Ir3Ga2Al [No. 123] was studied in DFT (r2SCAN), where its Re(ε) at 633 nm equals 2.6 and its absorptive part ε2 of the complex permittivity for 633 nm light equals 17.